Within r²SCAN+rVV10, LaAgSb₂O₅ in P1̄ is found to have a density of 6.62 g/cc, a formation energy with respect to competing phases of 121 meV per atom, a cohesive energy of 4.95 eV per atom and a N(E_F) of 0.07 per eV per atom.
Within r²SCAN, WMo₃N₆ in P6̄2m is found to have a density of 8.39 g/cc, a formation energy with respect to competing phases of 25 meV per atom, a cohesive energy of 5.87 eV per atom and a N(E_F) of 0.07 per eV per atom.